{"compound": "3C-SiC", "space_group": "F-43m", "system": "Pd on C's site, charge +2, no free-carrier scattering, 1e20 defects/cm³", "method": "PBEsol (partly with r2SCAN force constants) + T-matrix and Boltzmann transport", "remark": "the same calculation in r2SCAN missed its lab check on dopants that give free carriers; the defect's scattering is probably a little low; may not be converged in the phonon mesh; from a small supercell, whose images affect the defect strongly", "lattice contribution to thermal conductivity at 300 K including boundary scattering with Lb = 20 nm [W m⁻¹ K⁻¹]": 29.0, "lattice contribution to thermal conductivity at 300 K including boundary scattering with Lb = 100 nm [W m⁻¹ K⁻¹]": 65.0, "lattice contribution to thermal conductivity at 300 K including boundary scattering with Lb = 1000 nm [W m⁻¹ K⁻¹]": 113}
{"compound": "reaction Ru(dmbd)(CO)3* + O* → Ru(dmbd)(CO)2* + CO2* on Ru(0001) precovered with 7.5 O per nm²", "system": "1.59 nm² cell, dmbd: 2,3-dimethylbutadiene", "method": "harmonic transition-state theory on r2SCAN+rVV10//rev-vdW-DF2", "remark": "the same calculation in rev-vdW-DF2 missed its lab check on clean surfaces' barriers; an adsorbed state may be short-lived; the barrier may be too high, as the path starts above the reactants' lowest state; only an estimate, as no saddle converged; may be too fast, as any rise to the separated fragments isn't counted", "200 °C forward rate constant per site at unit coverages, log10(k/s⁻¹)": -20.1, "300 °C forward rate constant per site at unit coverages, log10(k/s⁻¹)": -14.1, "400 °C forward rate constant per site at unit coverages, log10(k/s⁻¹)": -9.9}
{"compound": "gas-phase electron–GaH(PH3) collision process yielding the Ga(PH3)⁺ fragment ion, a neutral H atom and 2 free electrons", "method": "PBE0-D3(BJ)//ωB97X-D3(BJ)", "remark": "not checked against measurements", "minimum energy thermochemically required for the reaction at 0 K [eV]": 8.08}
{"compound": "NiAl", "space_group": "Pm-3m", "system": "free-standing 0.65 nm diameter [111] nanowire, 14 atoms per repeat, as Al7Ni7", "method": "RPBE on rescaled r2SCAN geometries", "Fermi-level DOS per atom [states/(eV atom)]": 0.540}
{"compound": "reaction between surface-bound MoO(OH)Cl2 and one hydrogen adatom that leaves MoOCl2 and H2O adsorbed on the Si-terminated (10-11) face of hexagonal MoSi2", "method": "rev-vdW-DF2", "remark": "this method missed its lab check", "activation energy relative to the separately adsorbed reactants [eV]": 1.61}
{"compound": "dissociative electron capture by Ge(NH2)4 in the gas phase giving Ge(NH2)3 + NH2⁻", "method": "PBE0-D3(BJ)//ωB97X-D3(BJ)", "remark": "not checked against measurements", "minimum energy thermochemically required for the reaction at 0 K [eV]": 3.07}
{"compound": "CH3CCH adsorbed on Mo/N-terminated β-Mo2N(001)", "method": "RPBE//rev-vdW-DF2", "remark": "the same calculation in rev-vdW-DF2 missed its lab check", "adsorption energy, with more negative values meaning stronger binding [eV]": -1.62, "formation energy relative to CH4(g) and H2(g) [eV]": 3.35}
{"compound": "amorphous In-Ga-Zn oxide (In:Ga:Zn = 1:4:1)", "system": "O atom (of a hydroxyl; neighbours Ga at 1.92 Å (which has 5 O), Ga at 2.04 Å (5 O), In at 2.55 Å (6 O); H at 0.991 Å; 0.99 Å from the defect) at interstitial H (charge -1; as a hydroxyl; nearest metals Ga at 2.4 Å, Ga at 2.5 Å, In at 2.6 Å, Ga at 2.7 Å and In at 2.9 Å)", "method": "r2SCAN ΔSCF", "remark": "a learned potential made the glass; metals trap two of the electrons, and in HSE06 such forms are almost never as stable as charge +1; includes a lasting rearrangement of the glass; without the cell's charged background, about 0.2 eV higher per unit of positive charge", "O 1s binding energy relative to the average for oxygen in the defect-free film [eV]": 1.37}